DFT results

Compound; System; Theory; Remark; Result
CH3O adsorbed on the Al-terminated Al3Ti(110) surface; -; rev-vdW-DF2; -; "Bader charge on the adsorbate (net) -0.97 e; ΔWF on adsorption, 1.4 nm² per adsorbate -0.30 eV; highest harmonic vibrational frequency of the adsorbate 3028 cm^-1"
gaseous RuCp(dmpd); dmpd: 2,4-dimethylpentadienyl; PBE0-D3(BJ); -; "shortest Ru-C distance, centre to ligand 2.146 Å; maximum Ru-C distance between the central atom and its ligands 2.238 Å; q(Ru) of the central atom, IAO 0.66 e; Bader charge of the central Ru atom 0.68 e"
amorphous TiN with one Ti atom replaced by Mg; arithmetic mean over sites; r²SCAN; "not checked against measurements; a learned potential made the glass"; substitutional formation energy referenced to bulk Mg and bulk Ti 1.32 eV
layer of B adatoms on the (0001) surface of Co; 0.85 nm² surface supercell; rev-vdW-DF2; "not checked against measurements; may be far too high, as forms that rebuild the surface were set aside"; mean formation energy per adsorbate at 9.4 per nm², against BH3(g) and H2(g) -1.13 eV